| Compound | Space group | Case | Functional | Result | lab value |
|---|---|---|---|---|---|
| cubic Cs3Sb | Fm-3m | - | DFT (PBEsol) | cell parameter a 9.044 Å; density 4.673 g/cm3; ⟨d_NN⟩ 3.916 Å; shortest bond length from Cs to its first coordination sphere 3.916 Å; longest Cs–X distance (X = first-shell neighbor) 3.916 Å | a = 9.12 Å (Cu3Al type, completely ordered cell), density 4.4 g/cm³ (cubic) |
| SnSSe | #186 | (0001) in-plane biaxial strain of +1.5% | PBE+D3(BJ) | cell parameter a 3.807 Å; c lattice constant 11.77 Å; density 5.164 g/cm3; ⟨d_NN⟩ 2.659 Å; shortest bond length from S to its first coordination sphere 2.633 Å; longest S–X distance (X = first-shell neighbor) 2.633 Å | - |